DFT results

Q: What does PBEsol ΔSCF on r2SCAN+rVV10 geometries give for a surface Ir atom (bonded to 9 Ir, and to C of the adsorbate; 0.1 Å above the adsorbate-free surface's top heavy atom; one of 3 alike) beside intact adsorbed CF on clean (111) surface of iridium (adsorbed at a surface density of 0.98 × 10¹⁴ per cm²) (remark: its lab check passed, but had no case like this)?
A: The core-level Ir 4f7/2 binding energy (from the Fermi level, calibrated to one measured line) is 60.55 eV and the core-level Ir 4f7/2 binding-energy shift (relative to the substrate's own line) is -0.26 eV.